Relaxed structures from a DFT study of interstitial H near the interface of SiO2 on Ge(001)

They can include metastable forms and reference structures, such as a clean host or a free molecule. Learned potentials proposed many of the starting structures, and made any amorphous part.

A periodic cell (Ge96H5O71Si30, charge -1), relaxed in r2SCAN:
202
Lattice="11.3532 0 0 0 11.3532 0 -0.0758 -0.4005 28.642" pbc="T T T"
O 8.146 7.767 0.092
O 11.203 5.842 0.447
O 5.638 11.173 0.443
Ge 6.874 6.686 0.721
Ge 9.804 10.103 0.672
Ge 10.157 4.452 0.83
Ge 6.646 1.128 1.097
Ge 3.644 3.663 1.12
Ge 4.52 9.996 1.129
Ge 1.962 1.851 1.158
Ge 1.104 6.814 1.217
Ge 7.719 4.452 1.288
Ge 11.196 8.635 2.222
Ge 0.004 2.822 2.285
Ge 5.708 8.252 2.323
Ge 8.428 11.305 2.295
Ge 2.84 11.281 2.41
Ge 5.413 2.692 2.493
Ge 2.695 5.466 2.466
H 8.999 6.249 2.947
Ge 7.026 4.158 3.641
Ge 9.896 1.371 3.67
Ge 4.185 6.954 3.741
Ge 7.096 9.774 3.729
Ge 1.331 9.877 3.708
Ge 9.936 7.166 3.765
Ge 1.304 4.122 3.914
Ge 4.165 1.235 3.954
Ge 11.287 -0.057 5.136
Ge 8.437 2.758 5.092
Ge 5.647 5.562 5.133
Ge 2.746 8.411 5.115
Ge 11.262 5.643 5.191
Ge 8.486 8.443 5.221
Ge 5.667 11.173 5.208
Ge 2.755 2.711 5.288
Ge 1.319 1.309 6.637
Ge 7.078 1.311 6.567
Ge 4.229 4.166 6.597
Ge 9.828 4.189 6.552
Ge 1.363 7.013 6.602
Ge 7.031 6.996 6.57
Ge 4.177 9.792 6.576
Ge 9.899 9.871 6.601
Ge 8.473 -0.088 8.009
Ge 5.636 2.72 7.99
Ge 11.261 2.779 7.979
Ge 2.791 5.579 7.997
Ge 8.434 5.584 7.999
Ge 5.605 8.389 7.982
Ge 11.3 8.434 8.02
Ge 2.766 11.23 7.996
Ge 4.199 1.297 9.401
Ge 9.879 1.353 9.398
Ge 1.359 4.158 9.411
Ge 7.042 4.151 9.417
Ge 4.208 6.988 9.416
Ge 9.864 6.997 9.425
Ge 1.359 9.845 9.444
Ge 7.02 9.823 9.386
Ge 5.611 -0.129 10.816
Ge 11.288 -0.044 10.82
Ge 2.777 2.711 10.82
Ge 8.465 2.729 10.82
Ge 5.617 5.562 10.826
Ge 11.3 5.574 10.831
Ge 2.804 8.423 10.812
Ge 8.428 8.428 10.826
Ge 7.053 1.28 12.206
Ge 4.216 4.117 12.226
Ge 9.898 4.113 12.238
Ge 1.39 7.02 12.204
Ge 9.828 9.915 12.203
Ge 1.361 1.319 12.287
Ge 7.011 6.998 12.252
Ge 4.196 9.826 12.268
Ge 11.313 8.533 13.512
Ge 5.657 2.667 13.616
Ge 8.453 5.536 13.585
Ge 2.806 5.561 13.595
Ge 2.758 -0.135 13.702
Ge 8.414 -0.082 13.722
Ge 11.294 2.718 13.73
Ge 5.578 8.399 13.707
Ge 9.939 7.023 14.807
Ge 7.083 4.08 15.012
Ge 4.201 1.298 15.064
Ge 1.347 4.246 15.07
Ge 4.14 6.978 15.113
Ge 1.35 9.793 15.138
Ge 6.978 9.811 15.143
Ge 9.854 1.309 15.189
Ge 0.39 6.215 16.2
Ge 3.051 3.038 16.303
Ge 5.481 5.319 16.323
Ge 8.717 8.503 16.251
Ge 2.243 7.881 16.369
Ge 5.546 -0.105 16.547
Ge 8.792 3.094 16.463
Ge 11.025 10.954 16.535
H 9.858 4.174 16.638
O 4.214 4.232 16.934
O 9.957 9.589 16.857
O 6.694 0.955 17.383
O 6.5 5.706 17.738
O 8.29 7.689 17.749
O 2.424 2.337 17.821
O 10.87 6.095 17.756
H 2.53 8.195 17.835
O 4.609 10.461 17.863
O 5.713 8.111 18.112
O 8.375 2.727 18.162
O 11.295 0.021 18.251
Si 6.957 7.104 18.417
Si 7.056 1.92 18.632
O 1.31 4.556 18.698
Si 5.185 9.391 18.944
O 5.85 2.931 18.96
Si 2.189 3.272 19.113
Si 0.153 5.588 19.147
O 8.962 10.59 19.375
Si 10.567 10.737 19.557
O 3.547 3.853 19.737
O 6.426 9.989 19.765
O 0.801 6.85 19.927
O 11.092 9.244 19.88
O 7.282 1.098 20
O 10.394 4.83 20.022
O 7.293 7.017 20.014
O 4.076 8.88 19.985
Si 5.085 3.717 20.123
Si 7.646 10.901 20.249
O 1.485 2.442 20.307
O 5.606 5.21 20.351
O 10.868 0.333 20.831
Si 0.508 8.186 20.79
Si 6.886 5.852 21.07
O 9.552 2.588 21.217
O 8.062 4.753 21.186
Si 9.572 4.207 21.257
O 1.881 8.871 21.316
Si 3.418 8.379 21.366
O 3.381 6.752 21.459
O 5.215 3.01 21.576
O 1.66 4.552 21.835
O 7.881 10.629 21.818
Si 10.448 1.432 21.933
Si 1.596 2.907 21.861
O 11.065 7.713 22.125
Si 2.669 5.683 22.461
O 6.467 6.369 22.549
O 0.372 2.169 22.596
O 2.918 2.407 22.625
O 10.327 4.634 22.626
O 4.205 9.036 22.619
Si 4.271 3.259 22.871
O 9.668 0.674 23.132
O 3.864 4.812 23.134
Si 8.184 0.045 23.212
O 7.165 1.282 23.413
O 1.784 6.587 23.472
O 4.862 0.101 23.563
Si 0.373 7.401 23.58
Si 4.36 9.966 23.941
O 8.336 5.356 24.008
O 5.054 2.685 24.137
Si 9.912 5.131 24.103
Si 7.05 6.296 24.068
Si 5.778 1.249 24.237
O 0.622 8.82 24.295
O 10.696 6.504 24.432
O 7.967 10.346 24.419
O 7.511 7.779 24.48
O 2.913 10.14 24.618
O 5.496 9.36 24.934
Si 7.098 9.185 25.148
O 6.106 5.632 25.213
O 10.183 4.06 25.275
Si 1.64 9.481 25.351
O 6.063 1.001 25.809
O 8.295 2.399 26.101
O 0.825 10.58 26.223
O 2.211 8.307 26.304
Si 9.218 3.671 26.525
Si 6.517 4.989 26.668
H 9.642 7.778 26.737
O 7.513 9.136 26.719
Si 6.856 2.04 26.777
O 6.011 3.446 26.832
O 8.16 4.911 26.809
Si 8.643 8.392 27.641
O 10.092 3.331 27.823
O 5.907 5.947 27.82
Si 0.793 10.857 27.829
Si 2.429 8.348 27.903
O 1.649 0.842 28.123
O 7.139 1.37 28.194
H 3.976 3.627 28.341
O 3.927 8.804 28.264
O 10.702 -0.341 28.531
O 2.046 6.911 28.491
O 1.435 9.506 28.51

A periodic cell (Ge96H5O71Si30, charge -1), relaxed in r2SCAN:
202
Lattice="11.3532 0 0 0 11.3532 0 -0.0758 -0.4005 28.642" pbc="T T T"
O 0.017 5.685 0.298
O 5.628 11.262 0.297
Ge 9.811 10.103 0.673
Ge 6.946 6.856 0.81
Ge 10.288 4.387 0.852
Ge 6.69 1.116 1.04
Ge 4.529 10.07 1.002
Ge 1.996 1.837 1.123
Ge 3.638 3.686 1.068
Ge 1.13 6.774 1.145
Ge 8.457 5.437 2.15
Ge 11.168 8.56 2.17
Ge 0.051 2.748 2.298
Ge 5.642 8.36 2.287
Ge 8.422 11.276 2.295
Ge 5.45 2.698 2.373
Ge 2.671 5.448 2.449
Ge 2.869 11.284 2.371
Ge 7.083 4.019 3.618
Ge 9.818 7.007 3.604
Ge 9.909 1.319 3.667
Ge 4.117 6.992 3.656
Ge 1.326 9.842 3.651
Ge 7.082 9.771 3.733
H 6.896 6.807 3.761
Ge 4.201 1.27 3.909
Ge 1.323 4.082 3.918
Ge 5.984 5.874 4.748
Ge 8.466 2.675 5.117
Ge 11.231 5.613 5.124
Ge 2.712 8.395 5.093
Ge 11.323 11.266 5.109
Ge 8.504 8.386 5.162
Ge 5.668 11.185 5.187
Ge 2.831 2.744 5.309
Ge 4.384 4.299 6.434
Ge 9.833 4.166 6.536
Ge 4.171 9.777 6.537
Ge 9.919 9.831 6.537
Ge 1.358 1.299 6.586
Ge 7.058 1.283 6.591
Ge 1.338 6.973 6.571
Ge 7.081 7.002 6.605
Ge 5.59 2.741 7.936
Ge 11.278 2.746 7.946
Ge 2.81 5.513 7.914
Ge 8.437 5.54 8.01
Ge 5.587 8.366 7.966
Ge 11.296 8.405 7.993
Ge 2.77 11.21 7.974
Ge 8.48 11.214 7.974
Ge 4.209 1.283 9.371
Ge 9.881 1.318 9.361
Ge 1.369 4.143 9.372
Ge 7.025 4.103 9.403
Ge 4.172 6.95 9.375
Ge 9.867 6.969 9.413
Ge 1.359 9.818 9.418
Ge 7.016 9.793 9.365
Ge 5.609 -0.149 10.795
Ge 11.284 -0.073 10.796
Ge 2.775 2.688 10.79
Ge 8.463 2.691 10.797
Ge 5.604 5.541 10.795
Ge 11.307 5.545 10.811
Ge 2.798 8.393 10.794
Ge 8.42 8.397 10.808
Ge 7.047 1.255 12.197
Ge 4.208 4.096 12.204
Ge 9.896 4.085 12.215
Ge 1.384 6.993 12.196
Ge 6.996 6.973 12.234
Ge 4.195 9.8 12.247
Ge 9.82 9.887 12.182
Ge 1.357 1.298 12.26
Ge 11.295 8.501 13.501
Ge 5.649 2.653 13.604
Ge 2.804 5.535 13.588
Ge 8.445 5.51 13.562
Ge 2.749 -0.16 13.676
Ge 8.406 -0.115 13.707
Ge 11.292 2.692 13.713
Ge 5.573 8.378 13.703
Ge 9.918 6.995 14.806
Ge 4.184 1.278 15.042
Ge 7.077 4.068 15.004
Ge 1.34 4.221 15.064
Ge 4.137 6.952 15.11
Ge 1.341 9.765 15.115
Ge 6.975 9.79 15.149
Ge 9.847 1.275 15.167
Ge 0.374 6.188 16.197
Ge 3.046 3.016 16.301
Ge 5.485 5.306 16.342
Ge 8.699 8.466 16.272
Ge 8.79 3.066 16.436
Ge 2.231 7.856 16.355
Ge 5.53 -0.11 16.534
Ge 11.013 10.916 16.515
H 9.868 4.136 16.604
O 4.221 4.201 16.921
O 9.96 9.542 16.857
O 6.632 0.987 17.387
O 2.435 2.335 17.836
O 6.466 5.688 17.791
O 10.854 6.065 17.757
O 8.266 7.667 17.782
H 2.513 8.181 17.82
O 4.586 10.445 17.841
O 8.371 2.718 18.138
O 5.691 8.097 18.133
O 11.286 0 18.227
Si 6.931 7.091 18.459
Si 7.042 1.942 18.627
O 1.275 4.527 18.729
Si 5.16 9.392 18.936
O 5.872 2.98 18.996
Si 2.204 3.274 19.124
Si 0.143 5.591 19.157
O 8.941 10.592 19.344
Si 10.545 10.74 19.535
O 3.554 3.906 19.716
O 6.4 10.005 19.747
O 0.813 6.87 19.895
O 11.061 9.252 19.895
O 7.277 1.109 19.988
O 4.05 8.897 19.986
O 10.387 4.894 20.088
O 7.253 7.029 20.067
Si 5.076 3.737 20.155
Si 7.629 10.909 20.222
O 1.55 2.422 20.334
O 5.592 5.218 20.458
O 10.838 0.364 20.792
Si 0.493 8.186 20.78
O 9.543 2.627 21.212
Si 6.872 5.88 21.154
Si 9.568 4.243 21.309
O 8.062 4.797 21.265
O 1.855 8.881 21.321
Si 3.396 8.398 21.368
O 3.368 6.771 21.479
O 5.155 2.982 21.589
O 1.661 4.554 21.842
O 7.866 10.638 21.791
Si 10.431 1.453 21.905
Si 1.6 2.908 21.883
O 11.052 7.678 22.106
Si 2.663 5.692 22.474
O 0.356 2.175 22.583
O 4.179 9.069 22.615
O 2.888 2.422 22.712
O 10.307 4.621 22.704
O 6.47 6.378 22.652
Si 4.253 3.265 22.907
O 9.65 0.692 23.102
Si 8.167 0.066 23.175
O 3.861 4.827 23.153
O 7.145 1.297 23.391
O 1.765 6.585 23.485
O 4.839 0.128 23.587
Si 0.357 7.405 23.569
Si 4.34 9.987 23.942
O 8.324 5.348 24.124
Si 5.778 1.263 24.248
O 5.064 2.707 24.165
Si 9.91 5.146 24.176
Si 7.055 6.317 24.176
O 0.606 8.846 24.243
O 7.957 10.37 24.382
O 10.68 6.538 24.452
O 7.539 7.805 24.546
O 2.898 10.15 24.636
O 5.488 9.369 24.914
Si 7.09 9.234 25.14
Si 1.606 9.485 25.328
O 10.224 4.114 25.38
O 6.13 5.724 25.385
O 6.093 0.996 25.817
O 8.302 2.425 26.044
O 0.786 10.572 26.211
O 2.147 8.285 26.269
Si 9.213 3.666 26.571
H 9.675 7.971 26.636
O 7.5 9.271 26.712
Si 6.888 2.05 26.764
O 6.017 3.434 26.831
Si 6.544 4.973 26.79
O 8.177 4.896 26.91
Si 8.659 8.504 27.573
Si 0.789 10.851 27.818
O 9.97 3.217 27.912
Si 2.434 8.357 27.856
O 1.659 0.831 28.089
O 5.946 5.742 28.087
O 3.933 8.869 28.14
O 7.241 1.488 28.218
H 3.915 3.64 28.273
O 2.133 6.919 28.486
O 8.08 7.354 28.524
O 1.431 9.494 28.487
O 10.717 -0.333 28.555

A periodic cell (Ge96H5O71Si30, charge -1), relaxed in r2SCAN:
202
Lattice="11.3532 0 0 0 11.3532 0 -0.0758 -0.4005 28.642" pbc="T T T"
O 8.155 7.696 0.07
O 0.086 5.702 0.29
O 5.651 11.264 0.406
Ge 9.786 10.081 0.647
Ge 10.352 4.39 0.793
Ge 6.936 6.538 0.755
Ge 6.704 1.156 1.089
Ge 2.007 1.824 1.135
Ge 3.624 3.7 1.073
Ge 4.571 10.034 1.083
Ge 1.16 6.797 1.184
Ge 11.183 8.603 2.168
Ge 0.07 2.76 2.304
Ge 5.744 8.272 2.254
Ge 8.439 11.284 2.299
Ge 5.441 2.758 2.393
Ge 2.897 11.285 2.382
Ge 8.749 5.213 2.493
Ge 2.718 5.481 2.486
H 9.748 4.299 3.397
Ge 9.887 1.366 3.672
Ge 6.943 4.129 3.739
Ge 4.193 7.024 3.709
Ge 9.85 7.121 3.656
Ge 7.037 9.801 3.717
Ge 1.337 9.871 3.664
Ge 4.209 1.299 3.911
Ge 1.307 4.141 3.911
Ge 8.424 2.734 5.127
Ge 5.583 5.602 5.144
Ge 2.735 8.42 5.104
Ge 11.287 11.278 5.109
Ge 11.233 5.676 5.152
Ge 8.449 8.439 5.155
Ge 5.665 11.217 5.205
Ge 2.764 2.728 5.268
Ge 9.832 4.199 6.532
Ge 1.325 1.303 6.603
Ge 7.073 1.301 6.599
Ge 4.211 4.173 6.608
Ge 1.352 7.016 6.588
Ge 7.033 6.994 6.554
Ge 4.17 9.81 6.551
Ge 9.889 9.844 6.559
Ge 5.633 2.732 7.997
Ge 11.267 2.778 7.952
Ge 2.778 5.59 7.998
Ge 8.436 5.583 7.988
Ge 5.603 8.397 7.956
Ge 11.294 8.434 8.004
Ge 2.762 11.235 7.984
Ge 8.477 11.239 8.001
Ge 4.19 1.302 9.394
Ge 9.881 1.349 9.374
Ge 1.352 4.157 9.4
Ge 7.041 4.161 9.415
Ge 4.208 6.998 9.402
Ge 9.859 7.001 9.413
Ge 7.016 9.813 9.379
Ge 1.349 9.851 9.429
Ge 5.606 -0.128 10.803
Ge 11.284 -0.039 10.811
Ge 2.771 2.715 10.815
Ge 8.464 2.726 10.803
Ge 5.613 5.571 10.819
Ge 11.294 5.575 10.819
Ge 2.798 8.428 10.797
Ge 8.424 8.426 10.823
Ge 7.051 1.28 12.193
Ge 4.213 4.121 12.217
Ge 9.894 4.112 12.226
Ge 1.387 7.021 12.191
Ge 7.007 6.999 12.249
Ge 9.824 9.917 12.195
Ge 1.357 1.322 12.282
Ge 4.189 9.828 12.257
Ge 11.31 8.532 13.502
Ge 5.653 2.665 13.605
Ge 8.45 5.534 13.578
Ge 2.801 5.563 13.587
Ge 2.754 -0.133 13.697
Ge 8.408 -0.082 13.714
Ge 11.29 2.721 13.723
Ge 5.571 8.401 13.699
Ge 9.937 7.021 14.799
Ge 7.076 4.079 15.003
Ge 4.2 1.297 15.059
Ge 1.345 4.246 15.064
Ge 4.133 6.979 15.105
Ge 1.343 9.794 15.132
Ge 6.971 9.81 15.136
Ge 9.847 1.311 15.18
Ge 0.386 6.213 16.197
Ge 8.711 8.5 16.241
Ge 3.048 3.035 16.299
Ge 5.473 5.317 16.315
Ge 2.237 7.882 16.363
Ge 5.541 -0.11 16.547
Ge 8.783 3.093 16.457
Ge 11.014 10.956 16.53
H 9.848 4.175 16.631
O 9.945 9.592 16.849
O 4.211 4.227 16.932
O 6.694 0.944 17.383
O 6.493 5.702 17.729
O 8.287 7.681 17.738
O 2.422 2.329 17.816
O 10.872 6.085 17.755
H 2.525 8.196 17.83
O 4.604 10.457 17.865
O 5.714 8.112 18.104
O 11.27 0.028 18.247
O 8.368 2.725 18.155
Si 6.953 7.099 18.407
Si 7.057 1.909 18.632
O 1.311 4.544 18.698
Si 5.18 9.384 18.944
O 5.846 2.91 18.969
Si 2.188 3.258 19.111
Si 0.16 5.581 19.146
O 8.956 10.553 19.393
Si 10.56 10.727 19.555
O 3.545 3.832 19.742
O 6.414 9.984 19.773
O 0.816 6.844 19.918
O 11.116 9.242 19.862
O 7.297 1.087 19.996
O 10.401 4.835 20.032
O 7.287 7.01 20.004
O 4.072 8.861 19.981
Si 5.083 3.702 20.13
O 1.479 2.425 20.302
O 5.606 5.196 20.344
Si 7.64 10.887 20.259
O 10.855 0.321 20.834
Si 0.516 8.18 20.781
Si 6.883 5.845 21.061
O 9.552 2.586 21.209
O 8.064 4.752 21.183
Si 9.572 4.203 21.259
O 1.884 8.86 21.324
Si 3.421 8.366 21.369
O 3.38 6.739 21.469
O 5.215 3.003 21.588
O 1.655 4.537 21.83
O 7.86 10.626 21.832
Si 10.438 1.425 21.931
Si 1.592 2.892 21.856
O 11.058 7.707 22.107
Si 2.66 5.668 22.463
O 6.459 6.365 22.537
O 0.367 2.157 22.593
O 2.913 2.39 22.619
O 10.317 4.619 22.638
O 4.212 9.029 22.615
Si 4.263 3.243 22.879
O 9.651 0.677 23.132
O 3.85 4.795 23.142
Si 8.17 0.042 23.225
O 7.147 1.272 23.442
O 1.763 6.569 23.467
O 4.85 0.087 23.595
Si 0.358 7.394 23.566
Si 4.358 9.944 23.949
O 8.313 5.336 24.006
Si 9.893 5.132 24.106
Si 7.038 6.297 24.057
O 5.035 2.669 24.152
Si 5.762 1.235 24.27
O 0.612 8.811 24.281
O 10.669 6.513 24.418
O 7.964 10.343 24.435
O 7.526 7.776 24.453
O 2.909 10.105 24.625
O 5.497 9.333 24.933
Si 7.1 9.166 25.145
O 6.078 5.666 25.206
O 10.173 4.086 25.303
Si 1.624 9.461 25.348
O 6.046 0.997 25.85
O 8.252 2.426 26.049
O 0.811 10.568 26.212
O 2.174 8.286 26.313
Si 9.158 3.694 26.509
Si 6.476 5.011 26.66
H 9.65 7.767 26.729
O 7.503 9.096 26.717
Si 6.834 2.077 26.776
O 5.97 3.466 26.802
O 8.119 4.933 26.795
Si 8.629 8.34 27.636
O 9.952 3.297 27.844
O 5.888 5.917 27.849
Si 0.776 10.852 27.817
Si 2.463 8.39 27.899
O 1.622 0.845 28.1
O 7.177 1.542 28.243
O 3.946 8.936 28.181
H 3.933 3.688 28.295
O 10.677 -0.356 28.508
O 1.427 9.511 28.51
O 2.192 6.96 28.559

A periodic cell (Ge96H5O71Si30, charge -1), relaxed in r2SCAN:
202
Lattice="11.3532 0 0 0 11.3532 0 -0.0758 -0.4005 28.642" pbc="T T T"
O 11.304 5.715 0.382
O 5.599 11.239 0.395
Ge 9.761 10.176 0.598
Ge 6.778 6.846 0.694
Ge 10.214 4.418 0.904
Ge 6.652 1.139 1.074
Ge 1.947 1.867 1.118
Ge 3.594 3.716 1.081
Ge 4.468 10.065 1.081
Ge 1.074 6.834 1.175
Ge 8.284 5.498 2.048
Ge 11.096 8.687 2.064
Ge 0.012 2.778 2.337
Ge 5.645 8.345 2.306
Ge 8.412 11.297 2.282
Ge 5.421 2.751 2.392
Ge 2.812 11.312 2.395
Ge 2.657 5.494 2.472
Ge 9.493 7.267 3.247
Ge 9.871 1.339 3.683
Ge 7.009 4.137 3.669
Ge 4.179 6.958 3.721
Ge 1.28 9.835 3.651
Ge 7.061 9.792 3.718
Ge 4.219 1.257 3.909
Ge 1.36 4.066 3.949
H 10.575 6.303 4.175
Ge 8.453 2.741 5.12
Ge 5.621 5.55 5.127
Ge 2.73 8.396 5.101
Ge 8.442 8.386 5.107
Ge 11.288 11.261 5.116
Ge 5.662 11.198 5.194
Ge 2.808 2.662 5.268
Ge 0.062 5.449 5.376
Ge 7.045 6.957 6.545
Ge 9.905 9.786 6.527
Ge 1.34 1.27 6.611
Ge 7.077 1.29 6.581
Ge 4.239 4.131 6.598
Ge 9.846 4.109 6.63
Ge 4.177 9.786 6.552
Ge 1.423 6.98 6.655
Ge 5.66 2.707 8.002
Ge 11.284 2.701 8.002
Ge 2.848 5.558 8.025
Ge 8.45 5.559 8.007
Ge 5.618 8.369 7.953
Ge 11.311 8.397 8.011
Ge 2.776 11.201 7.989
Ge 8.493 11.205 7.968
Ge 4.21 1.274 9.394
Ge 9.899 1.273 9.401
Ge 1.381 4.126 9.401
Ge 7.063 4.128 9.434
Ge 4.258 6.964 9.435
Ge 9.878 6.971 9.43
Ge 1.372 9.813 9.44
Ge 7.035 9.792 9.369
Ge 11.305 -0.096 10.834
Ge 2.797 2.69 10.823
Ge 8.492 2.683 10.806
Ge -0.03 5.544 10.824
Ge 5.66 5.549 10.847
Ge 2.827 8.393 10.805
Ge 8.442 8.406 10.827
Ge 5.629 11.2 10.804
Ge 7.069 1.254 12.204
Ge 4.239 4.1 12.227
Ge 9.922 4.076 12.228
Ge 1.412 6.99 12.203
Ge 9.845 9.879 12.218
Ge 1.376 1.29 12.284
Ge 7.038 6.98 12.276
Ge 4.215 9.802 12.263
Ge -0.023 8.492 13.517
Ge 5.676 2.648 13.615
Ge 2.827 5.537 13.601
Ge 8.487 5.506 13.583
Ge 2.777 -0.158 13.695
Ge 8.429 -0.108 13.722
Ge -0.034 2.692 13.732
Ge 5.599 8.388 13.719
Ge 9.96 6.987 14.822
Ge 7.108 4.061 15.012
Ge 4.212 1.281 15.055
Ge 1.366 4.222 15.079
Ge 4.161 6.958 15.12
Ge 1.374 9.76 15.131
Ge 9.871 1.28 15.185
Ge 7.001 9.798 15.159
Ge 0.405 6.186 16.22
Ge 3.077 3.021 16.307
Ge 5.513 5.306 16.334
Ge 8.735 8.472 16.263
Ge 2.26 7.854 16.381
Ge 5.558 -0.107 16.534
Ge 8.818 3.07 16.457
Ge 11.047 10.919 16.519
H 9.892 4.141 16.634
O 4.244 4.215 16.927
O 9.992 9.545 16.857
O 6.665 0.984 17.387
O 2.465 2.334 17.838
O 6.506 5.69 17.773
O 10.863 6.051 17.767
O 8.305 7.67 17.77
H 2.553 8.185 17.842
O 4.61 10.445 17.834
O 5.73 8.1 18.113
O -0.035 -0.008 18.235
O 8.39 2.721 18.156
Si 6.969 7.093 18.439
Si 7.056 1.942 18.629
O 1.289 4.52 18.729
Si 5.183 9.384 18.922
O 5.878 2.978 18.98
Si 2.221 3.27 19.125
Si 0.155 5.579 19.166
O 8.953 10.609 19.324
Si 10.557 10.735 19.532
O 3.566 3.91 19.723
O 6.413 9.998 19.749
O 0.823 6.863 19.895
O 4.059 8.871 19.948
O 11.05 9.239 19.898
O 7.275 1.109 19.992
O 7.296 7.025 20.044
Si 5.094 3.744 20.141
O 10.411 4.879 20.107
Si 7.642 10.909 20.211
O 1.563 2.416 20.331
O 5.617 5.225 20.425
O 10.854 0.351 20.794
Si 0.498 8.18 20.777
Si 6.9 5.88 21.125
O 9.558 2.611 21.219
Si 9.582 4.226 21.321
O 8.077 4.786 21.259
Si 3.404 8.387 21.335
O 1.865 8.88 21.299
O 3.369 6.762 21.459
O 5.185 2.995 21.577
O 1.666 4.548 21.844
O 7.898 10.634 21.774
Si 10.452 1.439 21.91
Si 1.616 2.901 21.879
O 11.068 7.668 22.107
Si 2.672 5.688 22.464
O 0.378 2.161 22.583
O 6.489 6.403 22.609
O 4.201 9.068 22.566
O 2.913 2.421 22.696
O 10.31 4.593 22.726
Si 4.275 3.269 22.89
O 9.674 0.677 23.108
O 3.877 4.828 23.137
Si 8.188 0.057 23.162
O 7.171 1.294 23.377
O 4.857 0.134 23.527
O 1.784 6.583 23.482
Si 0.372 7.395 23.571
Si 4.343 9.999 23.884
O 5.087 2.705 24.144
O 8.328 5.368 24.105
Si 7.043 6.315 24.139
Si 5.793 1.257 24.215
Si 9.907 5.142 24.187
O 0.612 8.835 24.246
O 7.957 10.351 24.353
O 10.701 6.522 24.455
O 7.502 7.792 24.572
O 2.895 10.167 24.557
O 5.469 9.383 24.878
Si 7.066 9.242 25.121
O 6.078 5.665 25.281
Si 1.626 9.511 25.294
O 10.183 4.126 25.416
O 6.085 0.972 25.786
O 8.274 2.419 26.07
O 0.822 10.628 26.15
O 2.19 8.342 26.262
Si 9.153 3.684 26.593
H 9.611 7.985 26.64
Si 6.457 4.954 26.712
O 7.453 9.325 26.692
Si 6.845 2.032 26.755
O 5.958 3.407 26.8
O 8.088 4.898 26.888
Si 8.576 8.514 27.558
Si 0.756 10.9 27.754
O 5.795 5.776 27.939
Si 2.396 8.392 27.861
O 9.894 3.268 27.957
O 1.612 0.879 28.08
O 7.163 1.467 28.214
O 3.897 8.849 28.221
H 3.889 3.669 28.29
O 10.637 -0.293 28.388
O 7.939 7.35 28.443
O 2.027 6.955 28.464
O 1.397 9.554 28.45
